Ge dangling bond (backed by two Ge and one Si) with added NH2 near the interface of SiO2 on relaxed Si0.25Ge0.75(001), Si₀.₂₅Ge₀.₇₅ side of interface 2, d = 0.5 Å by HSE (remark: one site in one model; the site was built around H, so may be tight; a lower structure may be missing; not checked against measurements) => reaction energy for passivation exchanging atoms with gas-phase N₂ and H₂, Fermi level at mid-gap of Si₀.₂₅Ge₀.₇₅, exothermic negative -1.04 eV, defect passivation reaction energy from NH₃ evolving 1/2 H₂, exothermic negative, EF at midgap of Si₀.₂₅Ge₀.₇₅ 0.07 eV